DFT results

- Ca5In in P4/mmm: DFT-r2SCAN E_form -0.20 eV/atom
- Sc2ZrNbO in P4/mmm: DFT-r2SCAN real part of the dielectric constant at a wavelength of 633 nm -4.2, imaginary part of the dielectric function at 633 nm 22
- Ba1 Ni9 P5 in P63/mmc: DFT-r2SCAN compression modulus 170 GPa
- Ce2 H2 Sn1 in I4/mmm: DFT-r2SCAN volume per atom 19.5 Å^3/atom
- F12 Fe1 H3 K4 Na2 in P2: r2SCAN+U shifted to the HSE06 gap static refractive index n(0) 1.40, electronic dielectric constant 1.97, n at 589 nm 1.41, birefringence Δn at long wavelengths 0.022, birefringence value (Δn) at λ = 589 nm 0.022, Abbe number V_d 81
- Co1 Ni2 W1 in I-4m2: DFT-r2SCAN ħω_p (intraband, unscreened) 4.01 eV, smallest principal value of unscreened ħω_p 3.41 eV, lowest plasmon energy 15.69 eV, solar absorptance α_s (opaque) 40 %, visible light transmittance of a 10 nm film 11 %, hyperbolic spectral bandwidth Δ(ħω) 0.00 eV
- Na2Zn2O3 in P21/c: DFT-r2SCAN absolute value of eQV_zz/h at the zinc nucleus 15.5 MHz, Zn NQR frequency ν_NQR (highest line) 4.53 MHz
- Y2Co5Cu5 in Pmmm: DFT-r2SCAN maximum spin moment within an atomic sphere 1.77 μ_B
- Cl7 Mo3 Se1 in Cm: r2SCAN+U+rVV10 Bader partial charge averaged over Mo sites 1.53 e, Bader partial charge averaged over Se sites -0.54 e, Bader partial charge averaged over Cl sites -0.58 e
- Ir1 Mg1 Nb1 Ru1 in F-43m: DFT-r2SCAN lightness in the CIE L*a*b* color space 78, color coordinate a* 5, colour coordinate b* -5, CIELAB chroma C* 8
- Ni2 S1 Ta1 Te2 in P21/m: r2SCAN+rVV10 average imaginary part of the interband relative permittivity (800–2500 nm) 12
- Ba3 Sn1 Te4 in P4/mmm: r2SCAN+rVV10 theoretical spin-orbit-corrected direct band-gap energy 1.02 eV